Calculated properties

According to DFT-r2SCAN, B at the coincidence interface of Ru(0001) with Ta-terminated WC-type TaN(0001) (one solute atom per 1.01 nm², matched at 16:13 surface cells, rotated by 13.9°, TaN strained by 2.2% and 2.2%) (remark: not checked against measurements; an idealized interface, with no sites tried inside the TaN) has a segregation energy from an interstitial site in bulk Ru (negative if bound) (most stable site) of -1.73 eV.